First-principles data

According to GGA-PBEsol, rhombohedral Ga3B2NAs4 (space group R3m) has a lowest optical phonon frequency at Γ (imaginary shown as negative) of 50.82 cm⁻¹.